Within DFT (PBEsol), substitutional Ni on Si sites at the WSi2(110)/TiN(111) interface (tetragonal WSi2, Ti-terminated TiN) (one solute atom per 0.71 nm², matched at 4:9 surface cells, rotated by 0.2°, TiN strained by 1.2% and 0.4%) (remark: not checked against measurements; an idealized interface, with no sites tried inside the TiN) is found to have a lowest segregation energy, referenced to a substitutional site in bulk WSi2 (negative values favour segregation) of -0.32 eV. Within r2SCAN meta-GGA, an Si-site Ti substitution at the coincidence interface joining tetragonal WSi2(110) to Si-terminated 3C-SiC(111) (substituting for Si 3.4 Å from the interface plane, one solute atom per 0.71 nm², matched at 4:9 surface cells, rotated by 0.2°, SiC strained by -1.7% and -2.5%) (remark: not checked against measurements; an idealized interface, with no sites tried inside the SiC) is found to have an E_seg relative to a substitutional site in bulk WSi2 (negative if bound) of -0.15 eV. Within r2SCAN meta-GGA, Sb-for-Si substitution at the (114)[1-10] symmetric tilt grain boundary in WSi2 with the C11b structure (substituting for Si 0.7 Å from the boundary plane, one solute atom per 0.82 nm²) (remark: not checked against measurements) is found to have an E_seg relative to a substitutional site in bulk WSi2 (negative if bound) of -0.01 eV. P substituting for W at the coincidence interface of tetragonal WSi2(110) with Ta-terminated WC-type TaN(0001) (one solute atom per 0.71 nm², matched at 4:9 surface cells, rotated by 0.2°, TaN strained by 3.1% and 2.3%) was studied in RPBE (remark: not checked against measurements; an idealized interface, with no sites tried inside the TaN), where its lowest segregation energy, referenced to a substitutional site in bulk WSi2 (negative values favour segregation) equals -3.21 eV.